DFT results

According to SCAN, NbO7Y3 (space group Cmcm) (remark: doubtful: it includes the strain energy of another functional's geometry) has an enthalpy of formation of -3.68 eV per atom.
At the GGA-PBEsol level, In2Li2N8Nb3Ta (space group C222) shows an enthalpy of formation of -0.71 eV per atom.
At the SevenNet-0 (machine-learned potential) level, CrN6Nb2Ta3 (space group P3) shows an enthalpy of formation of -0.78 eV per atom.
At the GGA-PBEsol level, Si8CGe7 (space group Amm2) shows an enthalpy of formation of 0.12 eV per atom.